DFT results

With HSE06 hybrid DFT, we obtain for La on Zr's site in monoclinic ZrO2 (P21/c) (charge 0, spin 1/2, about C1 symmetry, nucleus: Zr with 7 O at 2.03 to 2.33 Å, 3.93 Å from the atom with the most spin) (remark: a lower, rearranged state exists) a ⁹¹Zr quadrupole coupling constant C$_Q$ of 23.9 MHz, a η$_Q$ of 0.77, a spin density integrated over the atom's Voronoi cell of 0.005 electrons, an atomic s spin population ρ$_s$ (PAW sphere) of 0.001 electrons, a PAW-sphere p spin population of the atom of 0.002 electrons and an atomic d spin population ρ$_d$ (PAW sphere) of 0.001 electrons.